Computed values

With rev-vdW-DF2//r²SCAN+rVV10, we obtain for tetrakis(dimethylamido)hafnium adsorbed on a full inhibitor layer of imidazole (bound by imidazole → C3H3N2* + ½ H2; 6.1 per nm²) on clean W(110) surface (1.48 nm² supercell) (remark: not checked against measurements) an adsorption energy for molecular (undissociated) adsorption, negative if favorable of -0.59 eV.

With optB88-vdW//r²SCAN+rVV10, we obtain for bis(ethylcyclopentadienyl)ruthenium adsorbed on a full inhibitor layer of acetone (bound by acetone → C3H5O* + ½ H2; 3.4 per nm²) on clean (100)-oriented TiN surface (1.78 nm² supercell) (remark: not checked against measurements) an adsorption energy for molecular (undissociated) adsorption, negative if favorable of -0.88 eV.

With ωB97M-V//r²SCAN+rVV10, we obtain for H2 adsorbed on O-bound bis(tert-butylimido)(dimethylamido)molybdenum fragment from the reaction of Mo(NtBu)2(NMe2)2 with surface O-H (byproduct HNMe2) on amorphous HfO2 having 6.7 OH per nm² (2.39 nm² supercell) (remark: not checked against measurements; one patch of a glass that a learned potential made; the reference surface relaxed to a lower form) an adsorption energy for molecular (undissociated) adsorption, negative if favorable of -0.09 eV.

Calculations on tetrakis(dimethylamido)hafnium adsorbed on a full inhibitor layer of octylphosphonic acid (bound by OctPO3H2 → PC8H18O3* + ½ H2; 5.4 per nm²), less one molecule per cell, on clean Cu(111) surface (1.48 nm² supercell) with optB88-vdW//r²SCAN+rVV10 (remark: not checked against measurements; the reference layer relaxed to a lower form) yield an adsorption energy for molecular (undissociated) adsorption, negative if favorable of -0.71 eV.

Calculations on dimethylbis(methylcyclopentadienyl)hafnium adsorbed on a full inhibitor layer of aniline (bound by aniline → C6H6N* + ½ H2; 1.9 per nm²) on clean Ru(0001) surface (1.57 nm² supercell) with optB88-vdW//r²SCAN+rVV10 (remark: not checked against measurements) yield an adsorption energy for molecular (undissociated) adsorption, negative if favorable of -1.12 eV.

Calculations on bis(1-dimethylamino-2-propoxo)copper adsorbed on a full inhibitor layer of (dimethylamino)trimethylsilane (bound by SiMe3(NMe2) + H* → SiC3H9* + C2H7N; 0.7 per nm²) on methylated amorphous SiO2 with 2.8 Si-CH3/nm² and 1.4 OH/nm² (model of SiOCH) (1.45 nm² supercell) with r²SCAN+rVV10 (remark: not checked against measurements; one patch of a glass that a learned potential made; the slab may have a lower form) yield an adsorption energy for molecular (undissociated) adsorption, negative if favorable of -0.88 eV.